Calculated properties

Crystal  Space group  Case  Theory  Result
Co2PtNi3  C2/m  neutral Co vacancy (next to 6 Co and 6 Ni), 36-atom cell  DFT (r2SCAN)  D(E) averaged from about 0.4 eV below to about 0.4 eV above EF 0.986 states/eV per atom; degree of spin polarisation around EF -70.49 %; net μ_spin per cell 36.21 μB; largest local spin magnetic moment μ_spin 2.015 μB
Y3MnAu5  R-3  Ga substituting for Au (8-fold site), 1 in 20  optPBE-vdW  D(E) averaged from about 0.4 eV below to about 0.4 eV above EF 0.630 states/eV per atom; degree of spin polarisation around EF -12.45 %; net μ_spin per cell 15.5 μB; largest local spin magnetic moment μ_spin 3.806 μB
PtPd3Al3Ge  R3  Cu substituting for Pd, 1 in 12  DFT (PBEsol)  D(E) averaged from about 0.4 eV below to about 0.4 eV above EF 0.289 states/eV per atom
RuIr3  Pm-3m  Cu substituting for Ir, 1 in 24  vdW-DF2  D(E) averaged from about 0.4 eV below to about 0.4 eV above EF 0.923 states/eV per atom
monoclinic La3Rh7Au2  No. 12  neutral missing Rh atom (VRh) (7-fold site), 36-atom supercell  HISS  D(E) averaged from about 0.4 eV below to about 0.4 eV above EF 0.437 states/eV per atom
tetragonal Mn2FeB2  No. 127  -  hybrid DFT (HSE06)  D(E) averaged from about 0.4 eV below to about 0.4 eV above EF 0.304 states/eV per atom; degree of spin polarisation around EF -23.88 %; largest local spin magnetic moment μ_spin 3.451 μB
Y3Al4Ge2  P31m  neutral N interstitial, 27-atom cell  DFT (r2SCAN)  D(E) averaged from about 0.4 eV below to about 0.4 eV above EF 0.338 states/eV per atom
cubic Fe4RhPt  No. 216  -  revTPSS  D(E) averaged from about 0.4 eV below to about 0.4 eV above EF 0.963 states/eV per atom; degree of spin polarisation around EF 8.09 %; largest local spin magnetic moment μ_spin 2.538 μB